Calculated properties

When the reaction CH3CH2CH2* → CH3CHCH2* + H* on Ni(111) is calculated with r²SCAN+rVV10//rev-vdW-DF2 (remark: not checked against measurements), the reaction energy (each species adsorbed separately) is -0.42 eV.
We ran RPBE//rev-vdW-DF2 on the reaction O2* → 2 O* on Ru(0001) precovered with 2.0 tmm per nm² (1.02 nm² cell, tmm: trimethylenemethane) (remark: not checked against measurements; an adsorbed state may be short-lived; it may split as it lands) and found that its reaction energy (each species adsorbed separately) is -3.37 eV.
When the reaction Si-C + H2 → Si-H + H-C of one molecule with one Si-C bond in hydrogenated amorphous silicon carbon nitride (SiCN:H) with 39 at.% H (model composition Si36N22C28H54) (at a representative 1.92 Å Si–C bond, with the attacked Si coordinated by 2 N and 2 C, and the leaving C by 4 Si at 98°, 106° and 108° to that bond) is calculated with r²SCAN+rVV10 (remark: this method missed its lab check on reaction energies; the glass is a bond-switching model), the reaction energy (from the free gas and the empty glass, negative if favourable) is 1.22 eV.
When the reaction AlH(N(CH3)3)* → Al(N(CH3)3)* + H* on Al/Co-terminated CoAl(110) is calculated with r²SCAN+rVV10//rev-vdW-DF2 (remark: this method puts whole depositions too far uphill; the slab's lower magnetic state isn't used), the reaction energy (each species adsorbed separately) is -0.23 eV.
When the reaction CH2CO* + O* → CHCO* + OH* on Co(0001) is calculated with optB88-vdW//rev-vdW-DF2 (remark: not checked against measurements), the reaction energy (each species adsorbed separately) is -0.15 eV.
When the reaction CH3* + H* → CH4(g) (recombinative desorption) at two top atoms that surface each other across a trough (Si-CH3 and Si-H) on H-covered Si(110) surface, apart from the reacting sites (cell cross-section 1.25 nm² parallel to the surface) is calculated with r²SCAN+rVV10 (remark: not checked against measurements), the reaction energy (to the separated products) is 1.96 eV, the reaction energy (to the adsorbed products, before desorption) is 1.86 eV and the desorption energy of the gaseous product is 0.10 eV.
When the reaction Ta(CH3C(CH2)(CH3)N)* → Ta* + CH3C(CH2)(CH3)N* on N-terminated ε-TaN(10-11) is calculated with rev-vdW-DF2 (remark: this method puts whole depositions too far uphill), the reaction energy (each species adsorbed separately) is 0.75 eV.
When the dissociation of adsorbed WHBr into adsorbed WBr and H on W(110) is calculated with rev-vdW-DF2 (remark: this method puts whole depositions too far uphill), the reaction energy (each species adsorbed separately) is 0.20 eV.
When the reaction COOH* → CO* + OH* on Al-terminated Al3Ta(110) is calculated with optB88-vdW//rev-vdW-DF2 (remark: not checked against measurements), the reaction energy (each species adsorbed separately) is -0.86 eV.
When the reaction MoCl5 → MoCl4* + Cl* at a full inhibitor layer of 3-hexyne (bound by hexyne + H* → C6H11*; 2.7 per nm²), less one molecule per cell, on amorphous MoO3 with 4.1 OH per nm² (a model of molybdenum's native oxide) (1.46 nm² cell) is calculated with HSE06-D3(BJ)//r²SCAN+rVV10 (remark: not checked against measurements; a product has no bond to the surface, and might desorb; its electronic state is in doubt; one patch of a glass that a learned potential made), the reaction energy (from the separated reactants to the adsorbed products) is -1.41 eV.
When the reaction N2H4* → NH2NH* + H* on Mo(110) precovered with 2.3 (Cp) per nm² (1.75 nm² cell) is calculated with optB88-vdW//rev-vdW-DF2 (remark: not checked against measurements), the reaction energy (each species adsorbed separately) is -1.43 eV.
We ran rev-vdW-DF2//r²SCAN+rVV10 on the reaction Si(nPr)Cl3 → SiC3H7Cl2* + Cl* (Si(nPr)Cl3 = trichloro(propyl)silane) on amorphous Al2O3 film surface with an areal OH density of 7.2/nm² (cell footprint 1.11 nm²) (remark: not checked against measurements; one patch of a glass that a learned potential made; other bonds change too; the slab has a lower form) and found that its reaction energy (from the separated reactants to the adsorbed products, with the surface annealed) is -1.40 eV.